First-principles data

L12 PtNi3 (Pm-3m) was studied in r²SCAN+rVV10, where its atomic volume equals 11.8 Å³/atom. NaMnF3 (Pm-3m) was studied in PET-OMat-S (machine-learned potential), where its K0 equals 64 GPa. Within WC, YTaO4 (P-4m2) (at a pressure of 1.5 GPa) is found to have a calculated energy band gap of 2.27 eV. Measurements on YTaO4 (phase not stated) at ambient pressure find an optical gap of 5.0 eV (luminescence excitation spectrum). SrGa2P2 (P63/mmc) was studied in r2SCAN, where its K0 equals 68 GPa.